Calculated properties

| formula | symmetry | system | measured | functional | calculated band gap [eV] |
|---|---|---|---|---|---|
| In2AlP2Sb | P3m1 | - | - | HSEsol | 0.00 |
| β-trisilicon tetranitride | - | at p = 3 GPa | Si3N4 (amorphous) at ambient pressure: band gap 5.0 eV (approximate value) | PBEsol | 4.18 |
| CO2 | P6222 | - | - | HSE06 | 8.50 |
| La₂ZnP₂Te | P-6m2, no. 187 | +1.5% biaxial strain parallel to (0001), zero out-of-plane strain | - | r2SCAN+D3(BJ) | 1.58 |
| indium aluminum oxide InAlO₃ | P6₃/mmc, no. 194 | under biaxial strain of +0.5% in the (0001) plane | - | PBEsol | 2.22 |
| gallium aluminum arsenide GaAl₄As₅ | I-4, no. 82 | - | - | HSE06@PBE | 2.15 |
| RbSnI3 | Pm-3m | - | - | RPBE | 0.70 |
| HfPt2Se6 | P-3m1 | - | - | vdW-DF | 0.00 |